Q: What does HSE06 ΔSCF on r2SCAN+rVV10 geometries give for a Zr atom (in C6H18N3Zr; bonded to 3 N, and to 2 O of the surface) of the adsorbed product of the step O-H* + Zr(NMe2)4 → O-Zr(NMe2)3* + HNMe2 on monoclinic ZrO2(-111) hydroxylated to 4.5 bridged OH groups/nm² (coverage 0.75 per nm²) (remark: its lab check passed, but had no case like this; its calibration, in a metal, may not carry over; the product may have lower forms; less sure for a transition metal in a compound)?
A: The core-level Zr 3d5/2 binding energy (from the vacuum level of the adsorbate-free surface, calibrated to one measured line) is 185.26 eV.